Computed values

Task: estimate the DFT (r2SCAN) result for As3CsHf2O12 in R-3c.
Answer: average Cs Bader charge 0.91 e, average Hf Bader charge 2.83 e, average As Bader charge 2.93 e and average O Bader charge -1.28 e

Q: What does r2SCAN+U give for B2CrO6Sn in P-1?
A: The net magnetization is 0.00 μ_B/atom.

Q: What does r2SCAN shifted to the HSE06 gap+SOC give for Br6CsNa2Sb in R3?
A: The refractive index n (λ → ∞) is 1.96, the optical permittivity ε_opt is 3.83, the refractive index at a wavelength of 589 nm is 2.06, the zero-frequency electronic birefringence Δn(0) is 0.001, the refractive-index anisotropy at 589 nm is 0.007 and the reciprocal dispersive power is 12.

Q: What does r2SCAN+rVV10 give for Ba3Bi4 in Fdd2?
A: The effective mass of electrons is 0.27 m₀.

Task: estimate the DFT (r2SCAN) result for GaNi9Si2 in P4/mmm.
Answer: unscreened plasma energy of the conduction electrons 2.25 eV, lowest of the three principal unscreened plasma energies 2.14 eV, lowest bulk plasmon energy 19.50 eV, LSPR quality factor −ε′/ε″ (λ = 633 nm) 0.48, solar absorptance αs (opaque) 32 % and fraction of daylight transmitted by a 10-nm-thick film 17 %

Task: estimate the DFT (r2SCAN) result for ordered Hf0.8Zr0.2C in I4/m.
Answer: absorption cross section per unit volume of a small sphere in water from 400 to 700 nm 16 μm²/μm³ and absorption cross section per unit volume of a small sphere in water from 700 to 1350 nm 6.8 μm²/μm³

Q: What does r2SCAN+rVV10 give for AgBa2CuP2 in P-6m2?
A: The absolute value of eQV_zz/h at the copper nucleus is 57.4 MHz, the highest ν_NQR(Cu) is 28.7 MHz, the principal EFG component Vzz at the Ag site is 27.0 ×10²¹ V/m² and the asymmetry parameter η of the Ag EFG tensor is 0.00.

Q: What does DFT (r2SCAN) give for AgNa2NpO6 in C2/m (remark: Its Ag is formally divalent, but has no moment here. Opposed spins weren't tried, and may lie lower and have a far wider gap, so this state and its values may be false)?
A: The cell volume per atom is 13.9 Å³ per atom.

Task: estimate the DFT (r2SCAN) result for Cr4Ir5Rh4 in I4/m.
Answer: average Bader volume of Cr 9.5 Å^3, average Bader volume of Rh 14.8 Å^3 and average Bader volume of Ir 16.2 Å^3

Q: What does DFT (r2SCAN) give for AgCd2CuF8 in P-1?
A: The m* of holes at 3° from the a-axis is 11 m₀ and the hole effective mass mh* at 7° from [001] is 21 m₀.

Q: What does r2SCAN+rVV10 give for Au2Ba8Ir in C2/m?
A: The average Bader volume of Ba is 50.9 Å^3, the average Bader volume of Ir is 43.6 Å^3 and the average Bader volume of Au is 47.2 Å^3.

Task: estimate the r2SCAN+U result for GeLiO5U in C2/c.
Answer: principal EFG component Vzz at the Li site -0.31 ×10²¹ V/m², asymmetry parameter η of the Li EFG tensor 0.97, absolute value of eQV_zz/h at the lithium nucleus 0.299 MHz, highest ν_NQR(Li) 0.171 MHz, principal EFG component Vzz at the Ge site 1.95 ×10²¹ V/m² and asymmetry parameter η of the Ge EFG tensor 0.55

Task: estimate the DFT (r2SCAN) result for BrCsF2 in R-3m.
Answer: slope of Eg versus pressure 103 meV/GPa, calculated hydrostatic deformation potential of the gap (dE_g/dlnV) -1.19 eV, calculated V(∂Eg^dir/∂V) -1.61 eV and bulk modulus −V(∂P/∂V) 11.5 GPa

Q: What does DFT (r2SCAN) give for AsAu2Bi in R-3m?
A: The per-atom electron population of the occupied As(4s) states is 1.9, the occupied As 4s band centre relative to EF is -11.02 eV, the per-atom electron population of the occupied As(4p) states is 3.7 and the occupied As 4p band centre relative to EF is -3.66 eV.

Task: estimate the DFT (r2SCAN) result for Ni12Pt2Si7 in P-6.
Answer: Ni-3d N(EF) per eV per Ni atom 0.38, Pt-5d N(EF) per eV per Pt atom 0.40 and Si-3p N(EF) per eV per Si atom 0.23

Q: What does DFT (r2SCAN) give for La4MgCo in F-43m?
A: The per-atom electron population of the occupied La(5d) states is 2.4, the occupied La 5d band centre relative to EF is -1.25 eV, the per-atom electron population of the occupied La(4f) states is 0.1, the occupied La 4f band centre relative to EF is -0.98 eV, the per-atom electron population of the occupied Co(3d) states is 7.9 and the occupied Co 3d band centre relative to EF is -1.44 eV.

Q: What does DFT (r2SCAN) give for AsBrO8Pr4 in P42/m?
A: The per-atom electron population of the occupied Pr(5d) states is 1.2, the praseodymium 5d band centre (filled states only, valence band top at zero) is -1.79 eV, the per-atom electron population of the occupied As(4s) states is 0.5, the arsenic 4s band centre (filled states only, valence band top at zero) is -8.18 eV, the per-atom electron population of the occupied As(4p) states is 1.2 and the arsenic 4p band centre (filled states only, valence band top at zero) is -4.79 eV.

Q: What does r2SCAN+U give for AsNiO6Pt2 in C2/c?
A: The formation energy from the elements is -0.92 eV atom⁻¹.

Task: estimate the DFT (r2SCAN) result for CrGe2S14Y6 in P1.
Answer: elastic constant C24 -0.2 GPa, elastic constant C25 3.0 GPa, elastic constant C26 -1.9 GPa, elastic constant C34 0.4 GPa, elastic constant C35 -1.9 GPa and elastic constant C36 1.0 GPa

Q: What does DFT (r2SCAN) give for Mg5Sn4Bi in P4/mmm?
A: The λ_dip (reflectance) is 450 nm and the R at the reflectance dip is 67 %.

Task: estimate the r2SCAN+rVV10 result for BiSb2Te3Y6 in C2/m.
Answer: Y-4d N(EF) per eV per Y atom 0.65, Bi-6s N(EF) per eV per Bi atom 0.005, Bi-6p N(EF) per eV per Bi atom 0.10, Sb-5s N(EF) per eV per Sb atom 0.004, Sb-5p N(EF) per eV per Sb atom 0.071 and Te-5s N(EF) per eV per Te atom 0.005

Q: What does DFT (r2SCAN) give for Hf2ZrTaN4 in P2/m?
A: The average Bader volume of Hf is 10.7 Å^3, the average Bader volume of Zr is 11.3 Å^3, the average Bader volume of Ta is 12.1 Å^3 and the average Bader volume of N is 11.7 Å^3.

Q: What does DFT (r2SCAN) give for beta-lanthanum scandium borate?
A: The calculated V(∂Eg^dir/∂V) is -5.88 eV and the bulk modulus −V(∂P/∂V) is 153 GPa.

Q: What does DFT (r2SCAN) give for GaMg3Pd in Pm?
A: The density of states at the Fermi level is 0.28 per eV per atom.